Q: What does hybrid DFT (HSE06) give for Cd2Zn4S3Te3 (space group P3m1)?
A: The calculated widest gap near the Fermi level is 0.809 eV and the calculated gap between filled and empty levels is 0.809 eV.

Task: estimate the r²SCAN+SOC result for Bi_Ge in scandium ruthenium germanide Sc4Ru7Ge6 (space group Im-3m) (1 in 12).
Answer: density of states within about 0.4 eV of the Fermi level 0.703 states/eV per atom

Q: What does MS-B86bl give for As_Se in palladium monoselenide (space group P42/mmc) (6.25% As)?
A: The density of states within about 0.4 eV of the Fermi level is 0.434 states/eV per atom.

Task: estimate the DFT (r2SCAN) result for the calcium indium germanide CaIn2Ge2 (space group P-3m1).
Answer: lattice constant a 4.440 Å, lattice constant c 7.341 Å, density 5.498 g/cm³, mean distance to the nearest neighbour 2.791 Å and shortest distance between two atoms 2.712 Å

Q: What does DFT-PBEsol give for intermetallic Fe7PtNi6 (space group P4/mmm)?
A: The density of states within about 0.4 eV of the Fermi level is 0.810 states/eV per atom, the spin polarisation near the Fermi level is -34.45 % and the largest spin moment on one atom is 2.650 μB.

Q: What does hybrid DFT (HSE06) give for the (11-20) surface of Sc4Au3In (space group R-3m) (12.0 Å film) (remark: doubtful: it includes the strain energy of another functional's geometry)?
A: The surface energy is 1.2 J/m².

Task: estimate the DFT-PBEsol result for HfZr4Ag (space group P4/mmm).
Answer: bulk modulus 105 GPa

Task: estimate the MACE-MPA-0 (machine-learned potential) result for intermetallic Zr4NiGa (space group I422).
Answer: volume 20 Å³ per atom

Task: estimate the hybrid DFT (HSE06) result for Ga substituting for Zn in ZnAlPS (space group R3m) (1 in 16) (remark: doubtful).
Answer: substitution energy 2.1 eV

Q: What does r²SCAN+SOC give for In_Ag (11-fold site) in intermetallic La2Ag3Cu2 (space group C2/m) (1 in 12) (remark: doubtful: it includes the strain energy of another functional's geometry)?
A: The substitution energy is -0.4 eV.

Q: What does DFT (r2SCAN) give for intermetallic Nb4Ru5Zn (space group P4/mmm)?
A: The density of states within about 0.4 eV of the Fermi level is 0.965 states/eV per atom.

Task: estimate the DFT (r2SCAN) result for a neutral Y vacancy in La3Y2ScTe6 (space group C2/m) (36-atom cell, from the pure elements).
Answer: defect formation energy 0.8 eV

Q: What does optB88-vdW give for Br_Te in La4SbAs2Te (space group P2/m) (1 in 4) (remark: doubtful: it includes the strain energy of another functional's geometry)?
A: The substitution energy is -0.3 eV.

Q: What does optB88-vdW give for intermetallic Ir3Co4Pt (space group P4mm)?
A: The density of states within about 0.4 eV of the Fermi level is 1.347 states/eV per atom, the spin polarisation near the Fermi level is -15.81 % and the largest spin moment on one atom is 1.628 μB.

Task: estimate the DFT-PBEsol result for intermetallic Mn3Co4Ga (space group I4/mmm).
Answer: volume 11 Å³ per atom

Task: estimate the hybrid DFT (HSE06) result for neutral Al_i in ordered Sc0.5Ga0.25Al0.25N (space group Pm) (32-atom cell).
Answer: calculated widest gap near the Fermi level 2.110 eV and calculated gap between filled and empty levels 0.000 eV

Task: estimate the PBEsol+D3(BJ) result for a two-dimensional (2D) nanosheet of Sb2STe2 (remark: doubtful).
Answer: ionization potential 5.3 eV

Q: What does r²SCAN+rVV10 give for MnSbSe2Br (space group Pnma) (remark: not the ground state)?
A: The net moment is 1.0 μB per atom.

Q: What does DFT-PBEsol give for Ni substituting for Al in Au5Ag5Al2 (space group C2/m) (1 in 6) (remark: doubtful)?
A: The substitution energy is 1.0 eV.

Task: estimate the DFT (r2SCAN) result for intermetallic Ag7AuSn (space group Imm2).
Answer: density 11.00 g/cm³, mean distance to the nearest neighbour 2.895 Å, lattice constant a 4.132 Å, lattice constant b 8.874 Å, lattice constant c 8.814 Å and mean distance from Au to its 12 nearest neighbours 2.930 Å

Q: What does DFT-PBEsol give for FrCdI3 (space group C2/m)?
A: The transverse speed of sound in a polycrystal is 0.781 km/s and the elastic Debye temperature is 72.28 K.

Q: What does AM05 give for ordered HfSi0.5Ge0.5 (space group P4/mmm)?
A: The transverse speed of sound in a polycrystal is 2.066 km/s and the elastic Debye temperature is 259.5 K.

Task: estimate the rVV10 result for a neutral Hf vacancy (site 1 of 2) in CuInHf2O6 (space group R3) (40-atom cell) (remark: doubtful: the moment doesn't fit the electron count, so bands are partly filled on this k-mesh).
Answer: net spin moment of the cell 1.198 μB and largest spin moment on one atom 0.754 μB

Q: What does hybrid DFT (HSE06) give for the (010) surface of Ca2GaAl2 (space group C2/m) (6.7 Å film)?
A: The calculated band gap is 0.0 eV.